| Formula | Symmetry | Case | Method | Result |
|---|---|---|---|---|
| Hg3Cd3S4Se2 | Cm | uniaxial strain ε = +1.6% along [100] | DFT (PBEsol) | longest Se bond length in the first coordination shell 2.655 angstrom; mean lateral strain ε_lat -0.590 % |
| ScAl3N4 | Pm-3m | +2% uniaxial strain along [110] | r2SCAN0 | calculated minimum direct band gap 4.369 eV |